Computed values

## the gas-phase ion-pair formation e⁻ + GaHFCl → GaHF⁺ + Cl⁻ + e⁻
ωB97M-V//ωB97X-D3(BJ) results
remark: not checked against measurements
thermochemical threshold E_th(0 K): 8.65 eV

## the gas-phase dissociative ionization e⁻ + ZrFCl → ZrCl⁺ + F + 2 e⁻
PBE0-D3(BJ)//ωB97X-D3(BJ) results
remark: not checked against measurements
thermochemical threshold E_th(0 K): 13.28 eV

## gas-phase electron-impact dissociative ionization Zr(SH)₃ + e⁻ → SH⁺ + Zr(SH)₂ + 2e⁻
ωB97M-V//ωB97X-D3(BJ) results
remark: not checked against measurements; a ground state's spin is unsure
thermochemical threshold E_th(0 K): 14.39 eV

## gas-phase dissociative ionization e⁻ + SiPh(OMe) → SiPh⁺ + OCH3 + 2 e⁻
CCSD(T)//ωB97X-D3(BJ) results
remark: not checked against measurements
thermochemical threshold E_th(0 K): 11.34 eV

## the gas-phase dissociative electron attachment e⁻ + HfCpF3 → HfF3⁻ + Cp
B2GP-PLYP-D3(BJ)//ωB97X-D3(BJ) results
remark: not checked against measurements
thermochemical threshold E_th(0 K): 3.25 eV

## the gas-phase ion-pair formation e⁻ + IrBr(CO)2 → Ir(CO)2⁺ + Br⁻ + e⁻
CCSD(T)//ωB97X-D3(BJ) results
remark: not checked against measurements; a ground state's spin is unsure
thermochemical threshold E_th(0 K): 8.59 eV

## the gas-phase dissociative electron attachment e⁻ + Mo(O)EtCl → MoEtCl + O⁻
B2GP-PLYP-D3(BJ)//ωB97X-D3(BJ) results
remark: not checked against measurements; a ground state's spin is unsure
thermochemical threshold E_th(0 K): 5.23 eV

## the gas-phase ion-pair formation e⁻ + ZnMe(OAc) → ZnMe⁺ + OAc⁻ + e⁻
B2GP-PLYP-D3(BJ)//ωB97X-D3(BJ) results
remark: not checked against measurements
thermochemical threshold E_th(0 K): 8.58 eV

## electron-attachment-induced cleavage of vapor-phase GeBr₂I into neutral GeBr₂ and the atomic iodine anion
B2GP-PLYP-D3(BJ)//ωB97X-D3(BJ) results
remark: not checked against measurements
thermochemical threshold E_th(0 K): -1.98 eV

## the gas-phase dissociative ionization e⁻ + MnCpF → MnF + Cp⁺ + 2 e⁻
ωB97M-V//ωB97X-D3(BJ) results
remark: not checked against measurements
thermochemical threshold E_th(0 K): 11.67 eV

## reaction TeH(CH=CH2)(g) + e⁻ → TeH(g) + C₂H₃⁻(g)
PBE0-D3(BJ)//ωB97X-D3(BJ) results
remark: not checked against measurements
thermochemical threshold E_th(0 K): 2.05 eV

## electron-attachment-induced cleavage of vapor-phase LuOF into neutral LuF and the atomic oxygen anion
CCSD(T)//ωB97X-D3(BJ) results
remark: not checked against measurements
thermochemical threshold E_th(0 K): 3.61 eV